Simulation summary

the Sb + Pt system (two neutral atoms in free space) (different orbitals for different spins, lowest state found) was studied in scalar-relativistic LDA (remark: unlike r2SCAN's), where its net number of unpaired electrons at 1.2 Å equals 1.
Phenol adsorbed on NH2/NH-terminated amorphous Si3N4 (4.3 NH2/nm², 4.3 NH/nm²) (in-plane cell area 1.16 nm²) was studied in transition-state theory on rev-vdW-DF2//r2SCAN+rVV10 (remark: not checked against measurements; one patch of a glass that a learned potential made; the slab has a lower form), where its Arrhenius Ea for molecular desorption at 250 °C equals 0.92 eV, its lg(k_des/s⁻¹), molecular desorption, T = 150 °C equals 6.8, its lg(k_des/s⁻¹), molecular desorption, T = 250 °C equals 8.9, its lg(k_des/s⁻¹), molecular desorption, T = 350 °C equals 10.3 and its lg(k_des/s⁻¹), molecular desorption, T = 450 °C equals 11.3.